First-principles data

formula; case; theory; remark; result
gas-phase protolysis RuCp2 + CH3C(O)OH → Ru(CH3C(O)O)Cp + CpH; -; ωB97M-V//ωB97X-D3(BJ); this method missed its lab check on transition metals' reaction enthalpies; "molar reaction enthalpy ΔrH at T = 298 K 190.9 kJ mol⁻¹; free enthalpy of reaction ΔrG at 100 °C and 1 bar 171.7 kJ mol⁻¹; free enthalpy of reaction ΔrG at 200 °C and 1 bar 167.4 kJ mol⁻¹; free enthalpy of reaction ΔrG at 300 °C and 1 bar 163.3 kJ mol⁻¹; free enthalpy of reaction ΔrG at 400 °C and 1 bar 159.4 kJ mol⁻¹"
gas-phase conversion of BBr(OCH3)2 to B(OCH3)3 via protonolysis by CH3OH with release of HBr; -; CCSD(T)//ωB97X-D3(BJ); -; molar reaction enthalpy ΔrH at T = 298 K -53.4 kJ mol⁻¹
gas-phase ligand exchange Sc(Me-amd)Cp2 + SiH2Cl2 → ScCp2Cl + SiH2ClN(C(CH3)(NCH3))(CH3); Me-amd: N,N'-dimethylacetamidinate; r2SCAN-D4//ωB97X-D3(BJ); not checked against measurements; molar reaction enthalpy ΔrH at T = 298 K -1.7 kJ mol⁻¹
gas-phase addition pathway from MoO2Cl2 + HCOOH to MoO(HCOO)(OH)Cl2; -; CCSD(T)//ωB97X-D3(BJ); not checked against measurements; molar reaction enthalpy ΔrH at T = 298 K 13.4 kJ mol⁻¹
gas-phase protolysis WH2Cp2 + CH3CH(CH3)OH → WH(CH3CH(CH3)O)Cp2 + H2; -; PBE0-D3(BJ)//ωB97X-D3(BJ); the same calculation in ωB97M-V missed its lab check on transition metals' reaction enthalpies; molar reaction enthalpy ΔrH at T = 298 K 22.6 kJ mol⁻¹
gas-phase conversion of SiClF2CH3 to SiClF3 via protonolysis by HF with release of CH4; -; PBE0-D3(BJ)//ωB97X-D3(BJ); -; molar reaction enthalpy ΔrH at T = 298 K -118.9 kJ mol⁻¹
gas-phase abstraction Rh(EtCp)(cod) + H → Rh(cyclo[CH2CH2CHCHCH2CHCHCH])(EtCp) + H2; cod: 1,5-cyclooctadiene; ωB97M-V//ωB97X-D3(BJ); this method missed its lab check on transition metals' reaction enthalpies; "molar reaction enthalpy ΔrH at T = 298 K -61.9 kJ mol⁻¹; free enthalpy of reaction ΔrG at 100 °C and 1 bar -73.0 kJ mol⁻¹; free enthalpy of reaction ΔrG at 200 °C and 1 bar -76.2 kJ mol⁻¹; free enthalpy of reaction ΔrG at 300 °C and 1 bar -79.6 kJ mol⁻¹; free enthalpy of reaction ΔrG at 400 °C and 1 bar -83.1 kJ mol⁻¹"
gas-phase protolysis MoHCp(CO)3 + CH3OH → MoH(CH3O)(CO)3 + CpH; -; r2SCAN-D4//ωB97X-D3(BJ); the same calculation in ωB97M-V missed its lab check on transition metals' reaction enthalpies; molar reaction enthalpy ΔrH at T = 298 K 142.6 kJ mol⁻¹
the gas-phase addition Mo((CH3)3CN)2Cl2 + H2 → MoH((CH3)3CNH)((CH3)3CN)Cl2; -; r2SCAN-D4//ωB97X-D3(BJ); not checked against measurements; molar reaction enthalpy ΔrH at T = 298 K 19.3 kJ mol⁻¹
the gas-phase ligand exchange Al(CH3)2Cl + Al(N(CH3)2)3 → Al(N(CH3)2)(CH3)Cl + Al(N(CH3)2)2(CH3); -; PW6B95-D3(BJ)//ωB97X-D3(BJ); not checked against measurements; molar reaction enthalpy ΔrH at T = 298 K -11.6 kJ mol⁻¹
protolytic cleavage of a ligand from ZrCl4 by (CH3)2NNH2 yielding Zr(CH3N(CH3)NH)Cl3 and HCl in the gas phase; -; PW6B95-D3(BJ)//ωB97X-D3(BJ); the same calculation in ωB97M-V missed its lab check on transition metals' reaction enthalpies; molar reaction enthalpy ΔrH at T = 298 K 8.9 kJ mol⁻¹
ligand redistribution HfCl4(g) + In(CH3)3(g) → Hf(CH3)Cl3(g) + In(CH3)2Cl(g); -; r2SCAN-D4//ωB97X-D3(BJ); not checked against measurements; molar reaction enthalpy ΔrH at T = 298 K 19.4 kJ mol⁻¹